Computed values

WZ Zn0.67Mg0.33O(0001) between (0001)-oriented zirconium plates with no voltage across them, 8 cation planes thick, ordered alloy with zigzag chains of the rarer cation, hcp Zr strained to fit the film, single domain, at the interface that the polarization points toward; r²SCAN+rVV10 (remark: not checked against measurements; an interface reacted; the film reconstructed here); interfacial Mg–Zr contact density (Mg in the film, Zr in the electrode): 14.7 per nm²; shortest contact distance between film Mg and electrode Zr atoms: 3.23 Å; average length of interfacial contacts between Mg atoms of the film and Zr atoms of the electrode: 3.42 Å